(OH + H)/Si₀.₅Ge₀.₅(100) (one Si–OH and one Ge–H per dimer, alternate sides of the row), etch step (*Ge)2(*GeH)Si(OH) + H2O(g) → (*Ge)2Si(OH)2 + *GeH2 (H2O breaking the Si-Ge dimer bond), central Si with r(Si–O) = 1.66 Å and r(Si–Ge) = 2.39, 2.39, 2.46 Å before reaction, scissile bond 2.46 Å, A_cell = 1.22 nm² by r²SCAN+rVV10 (remark: one random arrangement of the alloy; so low a frequency is only rough) -> lower bound on the transition state's imaginary frequency 190 cm-1
dissociation of adsorbed SiH₃N(CH₃)₂ into adsorbed N(CH₃)₂ and SiH₃ on Si-terminated Mo₃Si(110) with 17.7 preadsorbed Mo atoms per nm², in-plane cell area 1.35 nm² by r²SCAN+rVV10//rev-vdW-DF2 (remark: the same calculation in rev-vdW-DF2 missed its lab check on clean surfaces' barriers; it may split as it lands; further bonds break past the saddle) -> activation barrier from the adsorbed reactant 0.18 eV
reaction RhCp(CO)2* + O* → Rh(CO)2* + cyclo[CH(O)CHCHCHCH]* on Rh(211) by RPBE//rev-vdW-DF2 (remark: a bond is so stretched that an adsorbate may be little more than its pieces; the barrier may be far too high, as the path may not begin at the reactant's lowest pose) -> activation barrier from the separately adsorbed reactants 1.95 eV
initially bare monoclinic WO3(001), after adsorbing 3.7 HCl per nm², 1.08 nm² cell by r²SCAN+rVV10 -> mean Bader charge (added Cl bonded to 1 W) -0.58 e, mean Cl-W bond length (added Cl bonded to 1 W) 2.475 Å
bilayer of WSiGeN4 (N-Ge-N-W-N-Si-N from the bottom) on MoSi2N4 in AbBcBbA CaAbAaC stacking, atomic planes listed from the bottom, A/B/C for anions, layers strained to share one in-plane unit cell by HSE06 on r²SCAN+rVV10 geometries (remark: not checked against measurements) -> calculated band gap 2.13 eV
(111) face of bare silver, ordered monolayer of the alcohol C4H10O (R-OH → RO* + ½ H2, R = butyl), Γ = 5.56 molecules nm⁻², 2/cell by optB88-vdW on rev-vdW-DF2 geometries (remark: this kind of calculation missed its lab check; such changes were mostly too negative; noisy by about 0.05 eV) -> change in work function on coating -0.68 eV
silicon nitride (Si₃N₄) (P6₃/m), cleavage along a (101̄0) plane decorated with H interstitials, beta-Si₃N₄ lattice, H sheet density of 4.53 per nm², i.e. 1 per 2D primitive cell, cell with no net charge, parted where the atomic layers are 1.24 Å apart, both halves ending in Si by DFT-r2SCAN (remark: the guest affects this cut only indirectly) -> traction (at a rigid opening of 0.25 Å) 49.4 GPa, traction (at a rigid opening of 0.45 Å) 56.4 GPa, traction (at a rigid opening of 0.65 Å) 53.1 GPa, traction (at a rigid opening of 0.9 Å) 44.5 GPa, traction (at a rigid opening of 1.4 Å) 21.7 GPa, traction (at a rigid opening of 2.2 Å) 5.16 GPa
rutile SnO₂, clean (110) surface, ordered monolayer of C6H6O (R-OH → RO* + H*, R = phenyl, H* on a surface anion), Γ = 3.11 molecules nm⁻², 2/cell by optB88-vdW on rev-vdW-DF2 geometries (remark: not checked against measurements; sensitive to the slab's thickness) -> reaction energy per molecule (from the uncoated surface and the gas, negative if favourable) -2.19 eV
amorphous InGaZnO_x (In/Ga/Zn molar ratio 3/2/1), Ga atom (bonded to 4 O; 2.39 Å from the defect) at interstitial H (charge +1; as a hydroxyl; nearest metals Ga at 2.4 Å, Zn at 2.5 Å, Ga at 2.8 Å, Zn at 2.9 Å and Ga at 3.1 Å) by HSE06 on r²SCAN geometries (remark: such values missed their lab check; a learned potential made the glass) -> quadrupole coupling C_Q of ⁷¹Ga -16.4 MHz
zinc blende boron phosphide (F4̄3m), rhodium dopant on a boron site, under the most favourable growth conditions for the dopant, Δμ_Rh = -0.95 eV and Δμ_B = -0.33 eV relative to the elemental phases by r²SCAN with HSE06 band edges (remark: not checked against measurements) -> formation energy with Fermi level at valence band top (charge +2) 2.26 eV, formation energy with Fermi level at valence band top (charge +1) 2.60 eV, formation energy with Fermi level at valence band top (charge -1) 5.44 eV, formation energy with Fermi level in mid gap 3.58 eV
the transition state of the gas-phase ligand exchange MoH2Cp2 + TiCl4 → MoHCp2Cl + TiHCl3, singlet path by ωB97X-D3(BJ) -> Ti-H distance (forming bond) 1.63 Å, Ti-H Mayer bond order (forming bond) 0.76
the reactant complex of the gas-phase abstraction RhH(CO)4 + Br → Rh(CO)4 + HBr, doublet by ωB97M-V//ωB97X-D3(BJ) (remark: not checked against measurements) -> enthalpy at 298 K relative to the separated reactants -71.8 kJ/mol
clean (111) surface of copper, band of the symmetric C-H stretch of CH3 bonded to N (2 modes per cell) at the reacting site after the step SiMe3(NMe2) → SiMe3* + NMe2*, in-plane cell area of 0.9 nm² by r²SCAN+rVV10 (remark: not checked against measurements; the product may have lower forms) -> infrared intensity (per cell, field normal to the surface) 0.7 km/mol
paraguanajuatite (bismuth selenide), palladium dopant on a bismuth site by DD-RSH-CAM (remark: this method missed its lab check) -> lowest stable charge -1 e
reaction Ru(EtCp)(dmpd)* → Ru(dmpd)* + (EtCp)* on Ru(10-15) precovered with 1.2 dmpd per nm², 1.69 nm² cell, dmpd: 2,4-dimethylpentadienyl by harmonic transition-state theory on RPBE//rev-vdW-DF2 (remark: the barrier may be far too high, as the path may not begin at the reactant's lowest pose; may be too fast, as any rise to the separated fragments isn't counted) -> log10 of the reaction probability per collision from the gas (300 °C, if the layer doesn't block it) -29.6
4H-silicon carbide (P6₃mc), defect pair of a titanium dopant on a silicon site and fluorine in an interstitial position, 4H polytype, charge 0, spin 1/2, on the quasi-cubic site of Si, about Cs symmetry, nucleus: C with 4 Si at 1.86 to 1.89 Å, 3.89 Å from the atom with the most spin, mean of 2 alike by PBEsol on HSE06 geometries (remark: this charge is never the stable one) -> isotropic ¹³C hyperfine coupling a 17.3 MHz, axial ¹³C hyperfine coupling b (A∥ = a + 2b) 0.97 MHz, net spin on the atom (in its Voronoi cell) 0.012 electrons
gas-phase protolysis Pt(CH3)2(cod) + (CH3)2NNH2 → Pt(CH3N(CH3)NH)(CH3)(cod) + CH4, cod: 1,5-cyclooctadiene by ωB97M-V//ωB97X-D3(BJ) (remark: this method missed its lab check on transition metals' reaction enthalpies) -> reaction enthalpy at 298 K -38.9 kJ/mol, Gibbs energy of reaction at 100 °C and 1 bar -21.6 kJ/mol, Gibbs energy of reaction at 200 °C and 1 bar -16.2 kJ/mol, Gibbs energy of reaction at 300 °C and 1 bar -10.7 kJ/mol, Gibbs energy of reaction at 400 °C and 1 bar -5.0 kJ/mol
amorphous SiO₂ after drying, with 1.4 free OH/nm² and exposed, strained Si centers, C atom (in C2H6Al; bonded to 3 H and Al; one of 2 alike) of the adsorbed product of the step O-H* + AlMe3 → O-AlMe2* + CH4, areal coverage of 0.69 per square nanometer by PBEsol ΔSCF on r²SCAN+rVV10 geometries (remark: not checked against measurements; one small patch, and a learned potential made the glass; the surface is metastable, as it has a lower form; the product may have lower forms) -> core-level C 1s binding-energy shift (relative to C bonded to 3 H and Al in gaseous AlMe3) -0.82 eV
single Ni adatom at a close-packed step of Pt(100) by DFT-PBEsol -> energy at the step's foot relative to the terrace -0.172 eV
c-boron nitride, native boron interstitial, total magnetic moment 0 μB for q = +1 and 1 μB for q = 0, metastable configuration at q = +1 by HISS (remark: one vibration describes it poorly; such values missed their lab check) -> Huang Rhys factor (charge +1, from the geometry of charge 0) 13, effective phonon energy (charge +1, along the +1/0 configuration coordinate) 98 meV, Huang Rhys factor (charge 0, from the geometry of charge +1) 24, effective phonon energy (charge 0, along the +1/0 configuration coordinate) 104 meV
gallium nitride (GaN), defect pair of an arsenic dopant on a nitrogen site and an iron dopant on a gallium site, ground-state structure at each charge state q by DD-r²SCAN (remark: not checked against measurements) -> lowest principal value of the elastic dipole (positive if it expands the crystal) (charge 0) 20.6 eV, middle principal value of the elastic dipole (positive if it expands the crystal) (charge 0) 23.5 eV, highest principal value of the elastic dipole (positive if it expands the crystal) (charge 0) 23.5 eV
α-AlF₃(011̄2) at its sixfold-coordinated site, reaction Al(CF3COO)* + F* + CF3COOH(g) → Al(CF3COO)2* + HF(g) at a top Al atom (originally bonded to 6 F), surface area of 1.92 nm² per cell by r²SCAN+rVV10 (remark: not checked against measurements; a state may be metastable) -> reaction energy of the ligand's uptake -0.09 eV
amorphous InGaZnO_x (In/Ga/Zn molar ratio 2/1/1), O atom (bonded to 2 In and 1 Ga; to 3 In and 1 Ga without the defect; 3.19 Å from the defect) at an O vacancy (charge 0; the missing O was bonded to 1 In, 2 Ga and 1 Zn; nearest metals Ga at 1.6 Å, Ga at 1.6 Å, In at 2.2 Å, Zn at 2.4 Å and In at 3.7 Å) by DFT-r2SCAN (remark: such values missed their lab check; a learned potential made the glass; the sign means little, as η is near 1) -> quadrupole coupling C_Q of ¹⁷O -3.74 MHz, field-gradient asymmetry η 0.93
amorphous InGaZnO_x (In/Ga/Zn molar ratio 5/1/3), O atom (neighbours Zn at 1.95 Å (which has 4 O), In at 2.10 Å (5 O), In at 2.20 Å (5 O), In at 2.37 Å (6 O); 1.8 Å from the defect) at an O vacancy (charge +2; the missing O was bonded to 2 In and 2 Zn; nearest metals Zn at 1.8 Å, Zn at 2.0 Å, In at 2.4 Å, In at 2.4 Å and Ga at 3.1 Å) by r²SCAN with a full core hole (remark: such values missed their lab check; a learned potential made the glass; includes a lasting rearrangement of the glass) -> shift of the onset of the O K-edge absorption (relative to the same atom without the defect) 0.21 eV, shift of the centroid of the O K-edge absorption (relative to the same atom without the defect) 0.08 eV